Simulation summary

rSCAN run on L12 Pd3Sn (Pm-3m), point defect Bi(Pd), 1 out of 24 (remark: doubtful: it includes the strain energy of another functional's geometry) finished: energy of substitution = 2.11 eV
mBEEF run on SrRuAgP (P4/nmm), (100) surface, 6.0 Å film (remark: doubtful: it includes the strain energy of another functional's geometry) finished: surface energy per unit area = 1.09 J/m2
rev-vdW-DF2 run on In4PSb3 (R3m), (11-20) facet, slab thickness = 11.2 Å finished: calculated band gap = 0.51 eV
r2SCAN run on In4Al2P3As3 (P3m1), neutral point defect P(Al) (site 1 of 2), supercell size: 48 atoms (remark: doubtful) finished: net spin magnetization integrated over the cell = 0.222 μ_B, largest local magnetic moment (spin contribution) = 0.035 μ_B
DD-RSH-CAM run on Mg2Cd2ZnTe5 (Cm) finished: calculated largest spacing between adjacent energy levels near the Fermi level = 2.243 eV, calculated E_LUMO − E_HOMO = 2.243 eV
SOGGA11 run on Ti5VN3 (Cmmm), O substituting for N (site 4 of 4), 1 in 12 finished: energy of substitution = -0.83 eV
HSE06 run on Lu4AlGa3C4 (Cm) finished: density of electronic states g(E) within roughly 0.4 eV on either side of the Fermi level = 0.090 states/eV per atom, energy relative to the composition-weighted average of LuAlC and LuGaC in their Cmcm forms = -1.791 meV per atom
r2SCAN run on Sn3PbSe2Te2 (Fmm2) finished: heat of formation = -0.37 eV atom⁻¹
HSE06 run on MgSc2Sn2 (P4/mbm), neutral point defect Vac(Mg), supercell size: 30 atoms, reference: pure elements (remark: doubtful: it includes the strain energy of another functional's geometry) finished: formation enthalpy = 1.43 eV
PBEsol run on divanadium trisulfide (V2S3) (P-1) finished: a = 5.532 Å, lattice constant b = 5.617 Å, unit cell dimension c = 6.484 Å
HSE06 run on Ca2CdO3 (Immm), (0 0 1) facet, slab thickness = 5.0 Å finished: calculated band gap = 1.75 eV
PBEsol run on Zr3Ru4Ga (R-3m), neutral point defect Ga(Ru) (14-fold site), supercell size: 32 atoms finished: density of electronic states g(E) within roughly 0.4 eV on either side of the Fermi level = 0.346 states/eV per atom
r2SCAN run on Zn3Ga2Ge3N8 (Cmm2), Bi substituting for Ge (site 2 of 2), 1 in 6 finished: density of electronic states g(E) within roughly 0.4 eV on either side of the Fermi level = 0.087 states/eV per atom
r2SCAN run on 2H delafossite silver aluminium oxide, point defect Cr(Ag), 1 out of 8 finished: energy of substitution = -0.55 eV
r2SCAN run on Sn2Si7C3 (Cm) finished: atomic volume = 16.5 Å^3/atom
LDA run on SnPt3S4Se4 (Cm), neutral Se vacancy (site 4 of 4), 36-atom cell, from the pure elements (remark: doubtful: it includes the strain energy of another functional's geometry) finished: formation enthalpy = 2.56 eV